Calculated properties

r2SCAN+rVV10 gives Sn3P2Se6 (P-3, No. 147) a permittivity at 633 nm (ε1) of 14 and a permittivity at 633 nm (ε2) of 9.1. r2SCAN+U+rVV10 gives RbNiIrCl6 (P312, No. 149) an electron density of states mass of 12 m_e, an effective density of conduction states at 300 K of 1.1e+21 per cm³, a distance to the next conduction band of its spin of 0.00 eV, a distance to the conduction bottom of the other spin of 0.24 eV, a hole mass of 7.2 m_e and a hole density of states mass of 9.2 m_e. r2SCAN meta-GGA gives AuVS2 (P6_3/mmc, No. 194) an energy above hull of 0.0 meV/atom, a cohesive energy of 4.34 eV/atom, a density of 7.55 g/cm³ and a formation energy with spin-orbit coupling of -0.828 eV/atom. r2SCAN shifted to the HSE06 gap predicts that Sr2Cu(SeO3)2Cl2 (P2_1/c, No. 14) has a refractive index at 589 nm (perpendicular to the ab plane) of 1.79, a refractive index at 589 nm (along b) of 1.84 and a refractive index at 589 nm (along a) of 1.90. r2SCAN meta-GGA predicts that Ni7AlSb2P2 (I4/mmm, No. 139) has a reflectance (450 nm) of 59 %, a reflectance (550 nm) of 61 %, a reflectance (633 nm) of 68 % and a reflectance (650 nm) of 69 %. r2SCAN+rVV10 shifted to the HSE06 gap predicts that TlHgICl2 (P2_1/m, No. 11) has an onset of direct absorption at 1 per μm of 3.56 eV, a computed onset above band gap of 0.17 eV, an onset of direct absorption at 10 per μm of 3.89 eV, a direct absorption at 589 nm of 0.00 per μm and an efficiency of an ideal solar cell 0.5 μm thick by direct absorption of 1.0 %. r2SCAN meta-GGA predicts that Sc5CSe2 (Pbam, No. 55) has a mean Bader basin volume (Sc) of 14.4 Å³, a mean Bader basin volume (C) of 19.5 Å³ and a mean Bader basin volume (Se) of 28.7 Å³. r2SCAN+rVV10 gives Na2Ga2GeSe6 (Fdd2) a bulk over shear modulus of 3.04, a longitudinal sound speed of 3.08 km/s, a transverse sound speed of 1.47 km/s, a mean sound speed of 1.66 km/s, a Debye temperature of 165 K and a minimum lattice thermal conductivity of 0.38 W/(m K). HSE06 hybrid DFT predicts that LiSrMoF6 (P312, No. 149) has a computed band gap of 4.6 eV. r2SCAN meta-GGA predicts that CaLaZn10 (Pmmm, No. 47) has a permittivity at 633 nm (ε1) of -4.2 and a permittivity at 633 nm (ε2) of 25. r2SCAN meta-GGA gives CuZnIn2 (Amm2, No. 38) a volume of 19 Å³/atom. r2SCAN+rVV10 gives Cs10Po4Se (I4/m, No. 87) a mean Bader charge (Cs) of 0.73 e, a mean Bader charge (Po) of -1.44 e and a mean Bader charge (Se) of -1.50 e. r2SCAN+U predicts that Fr3VCl6·4H2O (Immm, No. 71) has a hole mass (along b) of 7.2 m_e and a hole mass (along a) of 12 m_e. r2SCAN meta-GGA predicts that Ni4RhCu4 (I4/mmm, No. 139) has an elastic constant (C11) of 330 GPa, an elastic constant (C12) of 82.6 GPa, an elastic constant (C13) of 159 GPa, an elastic constant (C33) of 244 GPa, an elastic constant (C44) of 103 GPa and an elastic constant (C66) of 31.3 GPa. r2SCAN+rVV10 gives Tl3Sr2USe6 (C2/m, No. 12) a field gradient Vzz (Sr) of 2.17 ×10²¹ V/m², a field gradient's asymmetry (Sr) of 0.44, a quadrupole coupling size (Sr) of 16.0 MHz and a highest NQR line (Sr) of 2.62 MHz. r2SCAN meta-GGA predicts that Y4PNS2 (P2/m, No. 10) (remark: metallic, and in good metals electrons carry most of the heat) has an electronic thermal conductivity by Wiedemann Franz at 300 K of 24 W/(m K), a bulk over shear modulus of 1.46, a longitudinal sound speed of 6.45 km/s, a transverse sound speed of 3.86 km/s, a mean sound speed of 4.27 km/s, a Debye temperature of 468 K and a minimum lattice thermal conductivity of 1.1 W/(m K). r2SCAN+rVV10 predicts that Ag2VSe4 (P-42m, No. 111) has a volume of 27 Å³/atom. r2SCAN meta-GGA predicts that Zr2MnGe2 (P4/mbm) has a states at the Fermi level of 0.62 per eV per atom. r2SCAN+rVV10 predicts that Cs2RbNpBr6 (P2_1/c, No. 14) has a nearest neighbours (Np–Br) of 2.88 Å, a nearest neighbours (Rb–Br) of 3.28 Å and a nearest neighbours (Cs–Br) of 3.58 Å. r2SCAN meta-GGA predicts that VMoGaC (P-6m2, No. 187) (remark: metallic, and in good metals electrons carry most of the heat) has a bulk over shear modulus of 1.60, a longitudinal sound speed of 6.89 km/s, a transverse sound speed of 4.02 km/s, a mean sound speed of 4.46 km/s, a Debye temperature of 572 K and a minimum lattice thermal conductivity of 1.5 W/(m K). r2SCAN meta-GGA gives Cu3Si (Pmmn) a mean Bader basin volume (Cu) of 11.1 Å³ and a mean Bader basin volume (Si) of 13.3 Å³. r2SCAN meta-GGA predicts that BaZnIn3 (I-4m2) has a states at the Fermi level per eV per atom of its element (Ba 5d) of 0.36, a states at the Fermi level per eV per atom of its element (Zn 3d) of 0.008, a states at the Fermi level per eV per atom of its element (In 5s) of 0.031 and a states at the Fermi level per eV per atom of its element (In 5p) of 0.36. r2SCAN+U gives FeCr2IrO8 (Cmmm, No. 65) (remark: metallic, and in good metals electrons carry most of the heat) a bulk over shear modulus of 2.29, a longitudinal sound speed of 7.25 km/s, a transverse sound speed of 3.81 km/s, a mean sound speed of 4.26 km/s, a Debye temperature of 588 K and a minimum lattice thermal conductivity of 1.8 W/(m K). r2SCAN meta-GGA predicts that Sr2PtZn2 (C2/m, No. 12) has a colour CIELAB (L*) of 76, a colour CIELAB (a*) of 2, a colour CIELAB (b*) of -2 and a colour CIELAB (C*) of 3. r2SCAN+U predicts that La3Ti3O8Se2 (P2_1/m, No. 11) has a mean Bader charge (La) of 2.07 e, a mean Bader charge (Ti) of 2.23 e, a mean Bader charge (O) of -1.30 e and a mean Bader charge (Se) of -1.26 e. r2SCAN meta-GGA gives LaSc4Se6 (Cmcm) a states at the Fermi level of 0.41 per eV per atom. r2SCAN meta-GGA predicts that Sc6MnGa2 (P-62m) has a volume of 21 Å³/atom. HSE06 hybrid DFT gives CuTiSnS4 (Imma, No. 74) a sizes of the largest moments within atomic spheres (Ti) of 0.70 μB. r2SCAN meta-GGA predicts that LaNiP (I4_1md, No. 109) has a nearest neighbours (Ni–P) of 2.32 Å and a nearest neighbours (La–Ni) of 3.03 Å. r2SCAN meta-GGA predicts that La3CoAlS7 (P6_3, No. 173) has a field gradient Vzz (La) of -10.4 ×10²¹ V/m², a field gradient's asymmetry (La) of 0.99, a quadrupole coupling size (La) of 51.9 MHz, a highest NQR line (La) of 9.95 MHz, a field gradient Vzz (Co) of 10.8 ×10²¹ V/m² and a field gradient's asymmetry (Co) of 0.00. r2SCAN meta-GGA gives CaCdSi2O6 (P-1) a hole mass (at 26° from a) of 2.3 m_e, a hole mass (at 17° from [1−11]) of 7.7 m_e and a hole mass (at 24° from the normal to the ac plane) of 11 m_e. r2SCAN meta-GGA gives BaPd5Al2 (Immm, No. 71) a volume of 18 Å³/atom.